Calculations on the Hf-Cr-Pt compound HfCrPt₄ (Pmmm) with PBEsol+DMFT (remark: not the ground state) yield a largest persistent d-electron local moment in the paramagnet of 3.070 μB and a largest equal-time local magnetic moment of any d shell of 3.435 μB. With PBEsol+DMFT, we obtain for the Mo-Pt compound MoPt₂ (I4/mmm) a largest persistent d-electron local moment in the paramagnet of 0.346 μB, a largest equal-time local magnetic moment of any d shell of 1.825 μB and an effective mass enhancement of 1.284. With PBEsol+DMFT, we obtain for tantalum vanadium carbide (Ta₂VC) (P6₃/mmc) a largest persistent d-electron local moment in the paramagnet of 0.879 μB, a largest equal-time local magnetic moment of any d shell of 2.120 μB and an effective mass enhancement of 1.511. With PBEsol+DMFT, we obtain for yttrium nickel antimonide (YNiSb) (P6₃/mmc) a largest persistent d-electron local moment in the paramagnet of 0.029 μB, a largest equal-time local magnetic moment of any d shell of 0.943 μB and an effective mass enhancement of 1.080. With PBEsol+DMFT, we obtain for the Co-Ag-Al compound Co₂AgAl (Fmmm) a largest persistent d-electron local moment in the paramagnet of 1.058 μB, a largest equal-time local magnetic moment of any d shell of 1.630 μB and an effective mass enhancement of 3.509. Calculations on C1 N5 V6 (Amm2) (fixed Ta₆CN₅ cell) with PBEsol+DMFT yield a largest persistent d-electron local moment in the paramagnet of 0.125 μB, a largest equal-time local magnetic moment of any d shell of 1.770 μB and an effective mass enhancement of 1.349. With PBEsol+DMFT, we obtain for scandium palladium silicide (ScPdSi) (P-62m) a largest persistent d-electron local moment in the paramagnet of 0.020 μB, a largest equal-time local magnetic moment of any d shell of 0.778 μB and an effective mass enhancement of 1.012. Calculations on the Mn-Pt-Ga compound MnPt₃Ga₂ (P-3m1) with PBEsol+DMFT (remark: not the ground state) yield a largest persistent d-electron local moment in the paramagnet of 3.828 μB and a largest equal-time local magnetic moment of any d shell of 3.937 μB. Calculations on sodium scandium manganese chloride (NaScMnCl₆) (P312) with PBEsol+DMFT yield a largest persistent d-electron local moment in the paramagnet of 4.870 μB and a largest equal-time local magnetic moment of any d shell of 4.882 μB. With PBEsol+DMFT, we obtain for yttrium manganese nickel germanide (Y₂MnNi₃Ge₄) (C222) a largest persistent d-electron local moment in the paramagnet of 1.088 μB, a largest equal-time local magnetic moment of any d shell of 2.240 μB and an effective mass enhancement of 1.503. With PBEsol+DMFT, we obtain for cobalt gallium germanide (Co₃Ga₂Ge) (Cmmm) ([100], [001] shear strain component = +3.6%) a largest persistent d-electron local moment in the paramagnet of 0.323 μB, a largest equal-time local magnetic moment of any d shell of 1.377 μB and an effective mass enhancement of 1.612. Calculations on the Hf-Ir-Pt-Ni compound HfIrPtNi (Pmmm) with PBEsol+DMFT yield a largest persistent d-electron local moment in the paramagnet of 0.223 μB, a largest equal-time local magnetic moment of any d shell of 1.054 μB and an effective mass enhancement of 1.414. Calculations on strontium titanium oxide (SrTiO₃) (R-3) (biaxially strained by -1.5% in the (10-10) plane) with PBEsol+DMFT yield a largest persistent d-electron local moment in the paramagnet of 0.000 μB and a largest equal-time local magnetic moment of any d shell of 1.167 μB. Calculations on tungsten molybdenum sulfide (WMoS₄) (P-6m2) (biaxially strained by +1.5% in the (0001) plane) with PBEsol+DMFT yield a largest persistent d-electron local moment in the paramagnet of 0.000 μB and a largest equal-time local magnetic moment of any d shell of 1.731 μB. With PBEsol+DMFT, we obtain for Cu4MnSe4 (I-42m) (at 8 GPa) a largest persistent d-electron local moment in the paramagnet of 3.576 μB and a largest equal-time local magnetic moment of any d shell of 3.756 μB. Calculations on β-NbH with PBEsol+DMFT yield a largest persistent d-electron local moment in the paramagnet of 0.050 μB, a largest equal-time local magnetic moment of any d shell of 1.700 μB and an effective mass enhancement of 1.096. Calculations on Ge2 La1 Pd1 Sn1 (I4mm) with PBEsol+DMFT yield a largest persistent d-electron local moment in the paramagnet of 0.008 μB, a largest equal-time local magnetic moment of any d shell of 0.752 μB and an effective mass enhancement of 1.003. With PBEsol+DMFT, we obtain for the Sr-Co-Ga compound SrCo₃Ga₂ (P6/mmm) (fixed SrIr₃Ga₂ cell) a largest persistent d-electron local moment in the paramagnet of 0.808 μB, a largest equal-time local magnetic moment of any d shell of 1.546 μB and an effective mass enhancement of 2.989. Calculations on Ta2WCo (Fm-3m) (on the lattice of Ta2WRu) with PBEsol+DMFT yield a largest persistent d-electron local moment in the paramagnet of 0.701 μB, a largest equal-time local magnetic moment of any d shell of 1.583 μB and an effective mass enhancement of 1.827. With PBEsol+DMFT, we obtain for 1T-MnSe2 (P-3m1) a largest persistent d-electron local moment in the paramagnet of 3.107 μB and a largest equal-time local magnetic moment of any d shell of 3.352 μB. With PBEsol+DMFT, we obtain for 3R-MoSe₂ (biaxially strained by -1.2% in the (0001) plane) a largest persistent d-electron local moment in the paramagnet of 0.060 μB and a largest equal-time local magnetic moment of any d shell of 1.752 μB. With PBEsol+DMFT, we obtain for the V-Ir-Zn compound VIr₂Zn (P4/mmm) (biaxially strained by -2% in the (001) plane) a largest persistent d-electron local moment in the paramagnet of 0.257 μB, a largest equal-time local magnetic moment of any d shell of 1.800 μB and an effective mass enhancement of 1.168. With PBEsol+DMFT, we obtain for vanadium tungsten nitride (V₅WN₆) (P-62m) a largest persistent d-electron local moment in the paramagnet of 0.077 μB, a largest equal-time local magnetic moment of any d shell of 1.675 μB and an effective mass enhancement of 1.215. With PBEsol+DMFT, we obtain for magnesium iron nickel carbide (MgFeNi₂C) (P4/mmm) a largest persistent d-electron local moment in the paramagnet of 0.811 μB, a largest equal-time local magnetic moment of any d shell of 1.839 μB and an effective mass enhancement of 1.960. Calculations on the Zr-V-Sn compound ZrVSn (P4/nmm) with PBEsol+DMFT yield a largest persistent d-electron local moment in the paramagnet of 0.334 μB, a largest equal-time local magnetic moment of any d shell of 1.970 μB and an effective mass enhancement of 1.310. Calculations on Mn1 Se4 Te2 W2 (P3m1) with PBEsol+DMFT (remark: not the ground state) yield a largest persistent d-electron local moment in the paramagnet of 2.719 μB and a largest equal-time local magnetic moment of any d shell of 3.084 μB. With PBEsol+DMFT, we obtain for the Mo-Pt compound MoPt₄ (I4/m) (biaxially strained by -1% in the (001) plane) a largest persistent d-electron local moment in the paramagnet of 0.118 μB, a largest equal-time local magnetic moment of any d shell of 1.798 μB and an effective mass enhancement of 1.037. With PBEsol+DMFT, we obtain for copper manganese zirconium oxide (Cu₂MnZrO₄) (Amm2) a largest persistent d-electron local moment in the paramagnet of 4.754 μB and a largest equal-time local magnetic moment of any d shell of 4.781 μB. With PBEsol+DMFT, we obtain for lutetium copper oxide (Lu₂CuO₄) (Cmce) a largest persistent d-electron local moment in the paramagnet of 0.795 μB and a largest equal-time local magnetic moment of any d shell of 0.920 μB. Calculations on iron hafnium silicide (Fe₄HfSi₃) (P4/mmm) with PBEsol+DMFT yield a largest persistent d-electron local moment in the paramagnet of 0.108 μB, a largest equal-time local magnetic moment of any d shell of 1.602 μB and an effective mass enhancement of 1.358. Calculations on BaIrNiGa (R3m) with PBEsol+DMFT yield a largest persistent d-electron local moment in the paramagnet of 0.118 μB, a largest equal-time local magnetic moment of any d shell of 0.999 μB and an effective mass enhancement of 1.246. With PBEsol+DMFT, we obtain for the Nb-Ru-Ni-Sn compound Nb₂RuNiSn₂ (I-42d) a largest persistent d-electron local moment in the paramagnet of 0.037 μB and a largest equal-time local magnetic moment of any d shell of 1.744 μB.